Simulation summary

Within r2SCAN+rVV10//rev-vdW-DF2, solid C2F6Te2 (SMILES FC(F)(F)[Te][Te]C(F)(F)F) (molecular crystal, space group P21/c, 4 formula units per primitive cell) (remark: the same calculation in rev-vdW-DF2 missed its lab check on differences between like compounds; melting and decomposition are ignored) is found to have a vapour pressure at -75 °C expressed as log₁₀(p/Pa) of -3.5, a vapour pressure at -25 °C expressed as log₁₀(p/Pa) of 0.4, a vapour pressure at 25 °C expressed as log₁₀(p/Pa) of 2.9 and a sublimation temperature T_sub at a vapour pressure of 1 mmHg of 280 K. Within r2SCAN+rVV10//rev-vdW-DF2, solid Ga(C5H7O2)3 (molecular crystal, space group P21/c, 4 formula units per primitive cell, hypothetical packing copied from the Al analogue) (remark: the same calculation in rev-vdW-DF2 missed its lab check on differences between like compounds; melting and decomposition are ignored; a very soft mode may overstate the entropy and pressure) is found to have a vapour pressure at 75 °C expressed as log₁₀(p/Pa) of -1.3 and a vapour pressure at 125 °C expressed as log₁₀(p/Pa) of 1.4. solid-phase Os3(CO)10ClH (molecular crystal, space group P-1, 2 formula units per primitive cell) was studied in rev-vdW-DF2 (remark: this method missed its lab check on differences between like compounds; melting and decomposition are ignored; this method overstates metal-organics' vapor pressures, on average over tenfold; this functional's sublimation energies depend on the pseudopotentials), where its vapour pressure at 0 °C expressed as log₁₀(p/Pa) equals -0.8, its vapour pressure at 25 °C expressed as log₁₀(p/Pa) equals 0.8, its vapour pressure at 50 °C expressed as log₁₀(p/Pa) equals 2.1, its vapour pressure at 100 °C expressed as log₁₀(p/Pa) equals 4.2 and its sublimation temperature T_sub at a vapour pressure of 1 mmHg equals 324 K. the Ga(iPr-guan)3 crystal (molecular crystal, space group P-1, 2 formula units per primitive cell, hypothetical packing copied from the In analogue) was studied in rev-vdW-DF2 (remark: this method missed its lab check on differences between like compounds; melting and decomposition are ignored; this method overstates metal-organics' vapor pressures, on average over tenfold; this functional's sublimation energies depend on the pseudopotentials), where its vapour pressure at 25 °C expressed as log₁₀(p/Pa) equals -8.2, its vapour pressure at 175 °C expressed as log₁₀(p/Pa) equals 0.3, its vapour pressure at 225 °C expressed as log₁₀(p/Pa) equals 2.0, its vapour pressure at 275 °C expressed as log₁₀(p/Pa) equals 3.4 and its sublimation temperature T_sub at a vapour pressure of 1 mmHg equals 502 K. Within rev-vdW-DF2, solid Al2(C4H11OSi)2(CH2SiMe3)4 (C4H11OSi has SMILES C[Si](C)(C)C[O-], CH2SiMe3 has SMILES C[Si](C)(C)[CH2-]) (molecular crystal, space group P-1, 2 formula units per primitive cell, hypothetical packing copied from the Ga analogue) (remark: this method missed its lab check on differences between like compounds; melting and decomposition are ignored; this method overstates metal-organics' vapor pressures, on average over tenfold; this functional's sublimation energies depend on the pseudopotentials) is found to have a vapour pressure at 25 °C expressed as log₁₀(p/Pa) of -8.7, a vapour pressure at 150 °C expressed as log₁₀(p/Pa) of -0.1, a vapour pressure at 200 °C expressed as log₁₀(p/Pa) of 2.0, a vapour pressure at 250 °C expressed as log₁₀(p/Pa) of 3.7 and a sublimation temperature T_sub at a vapour pressure of 1 mmHg of 476 K. solid Al(C5H7O2)3 (molecular crystal, space group P21/c, 4 formula units per primitive cell) was studied in r2SCAN-D4//rev-vdW-DF2 (remark: the same calculation in rev-vdW-DF2 missed its lab check on differences between like compounds; melting and decomposition are ignored; this method overstates metal-organics' vapor pressures, on average over tenfold), where its vapour pressure at 25 °C expressed as log₁₀(p/Pa) equals -2.5, its vapour pressure at 75 °C expressed as log₁₀(p/Pa) equals 0.7, its vapour pressure at 125 °C expressed as log₁₀(p/Pa) equals 3.1 and its vapour pressure at 175 °C expressed as log₁₀(p/Pa) equals 4.9.